We ran SevenNet-0+D3(BJ) (machine-learned potential) on Rb₃Al₂GaBi₃H₃ (R3, #146) (uniaxially strained by +1% along [11̄00]) and found that its strain-induced change in total energy is 0.193 meV per atom and its σ_uniaxial (tensile > 0) is 0.220 GPa.
We ran DFT (r2SCAN) on Be2Hg4TeSe5 (Cm) (-4.5% biaxial strain in the (001) plane) and found that its strain-induced change in total energy is 35.41 meV per atom and its average in-plane stress (tensile positive) is -4.995 GPa.
We ran DFT (r2SCAN) on Ga₄Al₂P₃As₃ (P4̄m2, #115) (uniaxially strained by +1.5% along [100]) and found that its strain-induced change in total energy is 1.956 meV per atom and its σ_uniaxial (tensile > 0) is 1.925 GPa.
When Ca₂AuCuP₂ (P6̄m2, #187) (ε_biax = -0.5% in the (101̄0) plane) is calculated with hybrid DFT (HSE06), the strain-induced change in total energy is 0.436 meV per atom and the average in-plane stress (tensile positive) is -0.710 GPa.
We ran DFT (r2SCAN) on La2Zn2AsSbO2 (P4mm) (+2.4% biaxial strain in the (001) plane) and found that its strain-induced change in total energy is 10.52 meV per atom and its average in-plane stress (tensile positive) is 3.358 GPa.
When Cd4SSeTe2 (P-42m) (+6.75% shear strain between [001] and [100]) is calculated with DFT (PBEsol), the strain-induced change in total energy is 8.561 meV per atom and the shear stress τ is 1.358 GPa.
We ran DFT (PBEsol) on ordered Mg₀.₂₅Cd₀.₇₅S₀.₂₅Se₀.₇₅ (R3m, #160) (ε_biax = +2% in the (0001) plane) and found that its strain-induced change in total energy is 5.757 meV per atom and its average in-plane stress (tensile positive) is 1.708 GPa.
When ordered In₀.₆Ga₀.₂Al₀.₂N (R3m, #160) (ε_biax = +3% in the (101̄0) plane) is calculated with DFT (PBEsol), the strain-induced change in total energy is 20.64 meV per atom and the average in-plane stress (tensile positive) is 7.875 GPa.